First-principles data

Calculations on Ti2CN4 in P-3m1 with PBEsol (remark: without LO-TO splitting) yield a highest zone-center phonon of 2075 cm⁻¹.